First-principles data

Q: What does DFT-PBEsol give for the neutral Al$_{Cu}$ defect in Ag$_{2}$CuAl$_{2}$ (Imm2, no. 44) (35 atoms per supercell)?
A: The D(E) averaged from about 0.4 eV below to about 0.4 eV above E$_{F}$ is 0.299 states/eV per atom.

Task: estimate the DFT (LDA) result for the Cd$_{Pb}$ defect in AuCu3-type UPb$_{3}$ (1/24 substitution) (remark: not the ground state).
Answer: D(E) averaged from about 0.4 eV below to about 0.4 eV above E$_{F}$ 2.049 states/eV per atom, DOS spin polarization near E$_{F}$ 62.79 %, total spin magnetic moment of the cell 19.25 μ_B and largest atomic spin magnetic moment 2.199 μ_B

Q: What does hybrid DFT (HSE06) give for Ta substituting for Ti (site 3 of 3) in Ti3VAl2C2 (P-3m1) (5.56% Ta)?
A: The D(E) averaged from about 0.4 eV below to about 0.4 eV above E$_{F}$ is 0.298 states/eV per atom.

Q: What does r²SCAN+rVV10 give for Nb2CrPt9 (P4/mmm)?
A: The D(E) averaged from about 0.4 eV below to about 0.4 eV above E$_{F}$ is 0.509 states/eV per atom, the DOS spin polarization near E$_{F}$ is 31.66 % and the largest atomic spin magnetic moment is 3.660 μ_B.